Simulation summary

1. zinc-blende ZnS(110) with one H2S per top-layer Zn, one third dissociated to SH + H, Cl atom (in Cl4Hf; bonded to Hf, and to Zn of the surface) of reacted HfCl4 (turned into Cl4H2HfS (with H2S from the slab, on S and Zn)), coverage 0.82 per nm²: r2SCAN ΔSCF on r2SCAN+rVV10 geometries (remark: its lab check passed, but had no case like this; the surface is metastable, as it has a lower form; other products may be lower) Cl 2p3/2 binding energy (referenced to the vacuum level of the adsorbate-free surface, calibrated to one measured line) 203.62 eV
2. bare Co(0001) surface, Cl atom (bonded to 3 Co of the surface) of the adsorbed product of the step BCl3 → BCl2* + Cl*, coverage 1.19 per nm²: PBEsol ΔSCF on r2SCAN+rVV10 geometries (remark: its lab check passed, but had no case like this; the product may have lower forms) Cl 2p3/2 core-level binding energy relative to E_F (calibrated against one experimental peak) 198.78 eV
3. α-cristobalite SiO2(101) surface with 4.9 single silanol groups per nm², Cl atom (bonded to Al; accepting 2 H bonds from O) of intact adsorbed AlEt2Cl, coverage 0.61 per nm²: r2SCAN ΔSCF on r2SCAN+rVV10 geometries (remark: its lab check passed, but had no case like this) Cl 2p3/2 binding energy (referenced to the vacuum level of the adsorbate-free surface, calibrated to one measured line) 204.60 eV
4. bare (001) surface of monoclinic HfO2, Cl atom (bonded to Si; Cl-Si 2.16 Å) of intact adsorbed Si2Cl6, coverage 0.95 per nm²: r2SCAN ΔSCF on r2SCAN+rVV10 geometries (remark: its lab check passed, but had no case like this; the surface is metastable, as it has a lower form; at best metastable, as a reacted form is lower) Cl 2p3/2 binding energy (referenced to the vacuum level of the adsorbate-free surface, calibrated to one measured line) 203.47 eV
5. p(2×2)-O/Ir(111) (0.25 ML, fcc hollow), Cl atom (bonded to Ir of the surface) of reacted GaCl3 (split into Cl2Ga (on Ir) and Cl (on Ir)), coverage 0.98 per nm²: r2SCAN ΔSCF on r2SCAN+rVV10 geometries (remark: its lab check passed, but had no case like this; other products may be lower) Cl 2p3/2 core-level binding energy relative to E_F (calibrated against one experimental peak) 196.82 eV
6. TiN(111) with a complete O monolayer at the would-be N positions and 1/3 ML of H bound to O, Cl atom (in Cl3Ti; bonded to Ti; one of 3 alike) of the adsorbed product of the step O-H* + TiCl4 → O-TiCl3* + HCl, coverage 1.08 per nm²: r2SCAN ΔSCF on r2SCAN+rVV10 geometries (remark: its lab check passed, but had no case like this; an idealized termination; the product may have lower forms) Cl 2p3/2 core-level binding energy relative to E_F (calibrated against one experimental peak) 197.92 eV
7. bare (-111) surface of monoclinic ZrO2, Cl atom (bonded to Al, and to Zr of the surface) of intact adsorbed AlMe2Cl, coverage 0.75 per nm²: HSE06 ΔSCF on r2SCAN+rVV10 geometries (remark: its lab check passed, but had no case like this) Cl 2p3/2 binding energy (referenced to the vacuum level of the adsorbate-free surface, calibrated to one measured line) 204.09 eV
8. AlN(10-10), with one F on each top Al and one H on each top N, Cl atom (bonded to Al of the surface; accepting an H bond from N) of reacted SiH2Cl2 (split into ClFH2Si (with F from the slab, with no bond to the surface) and Cl (on Al)), coverage 1.08 per nm²: r2SCAN ΔSCF on r2SCAN+rVV10 geometries (remark: its lab check passed, but had no case like this; other products may be lower) Cl 2p3/2 binding energy (referenced to the vacuum level of the adsorbate-free surface, calibrated to one measured line) 205.24 eV
9. dimerized (100) surface of Si0.5Ge0.5 with (2×1) periodicity and one chlorine atom adsorbed on each dimer atom, surface Cl atom (bonded to Si of the adsorbate; 2.3 Å above the adsorbate-free surface's top heavy atom) beside reacted SiH3(NiPr2) (split into C6H16ClNSi (with Cl from the slab, with no bond to the surface) and H (on Ge)), coverage 0.82 per nm²: PBEsol ΔSCF on r2SCAN+rVV10 geometries (remark: its lab check passed, but had no case like this; one random arrangement of the alloy; other products may be lower) Cl 2p3/2 binding energy (referenced to the vacuum level of the adsorbate-free surface, calibrated to one measured line) 204.41 eV
10. bare Mo(110) surface, Cl atom (bonded to 3 Mo of the surface; one of 3 alike) of reacted SiMeCl3 (split into CH3Si (on Mo) and 3 × Cl (on Mo)), coverage 0.89 per nm²: PBEsol ΔSCF on r2SCAN+rVV10 geometries (remark: its lab check passed, but had no case like this; other products may be lower) Cl 2p3/2 core-level binding energy relative to E_F (calibrated against one experimental peak) 199.54 eV
11. fluorinated wurtzite ZnO(10-10), with 11.9 F per nm², Cl atom (in Cl3Si; bonded to Si; one of 3 alike) of reacted SiCl4 (split into Cl3Si (on O) and Cl (on Zn)), coverage 0.75 per nm²: HSE06 ΔSCF on r2SCAN+rVV10 geometries (remark: its lab check passed, but had no case like this; the surface is metastable, as it has a lower form; other products may be lower) Cl 2p3/2 binding energy (referenced to the vacuum level of the adsorbate-free surface, calibrated to one measured line) 206.90 eV
12. W(110), with half a layer of O in threefold hollows (2×1), Cl atom (in Cl3Hf; bonded to Hf; one of 2 alike) of reacted HfCl4 (split into Cl3Hf (on O and W) and Cl (on W)), coverage 0.88 per nm²: r2SCAN ΔSCF on r2SCAN+rVV10 geometries (remark: its lab check passed, but had no case like this; other products may be lower) Cl 2p3/2 core-level binding energy relative to E_F (calibrated against one experimental peak) 198.65 eV